DFT results

According to DFT (r2SCAN), tetragonal BaAg2Bi2 (P4/nmm, no. 129) has a transport spin polarisation Pt (negative for minority spin) of 0.0 %, a minimum plasma frequency over all directions of 1.56 eV, a largest plasma energy ħω_p along any direction of 4.70 eV, a resistivity × mean free path (ρλ) of 25.6 10⁻¹⁶ Ω m², a resistivity × electron MFP, best axis of 18.4 10⁻¹⁶ Ω m² and a resistivity–mean free path product along the least favorable axis of 118.4 10⁻¹⁶ Ω m². At the DFT (r2SCAN) level, TiTa2Se6 (P-31m) shows a transport spin polarisation Pt (negative for minority spin) of 0.0 %, a minimum plasma frequency over all directions of 1.56 eV, a largest plasma energy ħω_p along any direction of 4.61 eV, a resistivity × mean free path (ρλ) of 18.0 10⁻¹⁶ Ω m², a resistivity × electron MFP, best axis of 12.7 10⁻¹⁶ Ω m² and a resistivity–mean free path product along the least favorable axis of 101.0 10⁻¹⁶ Ω m².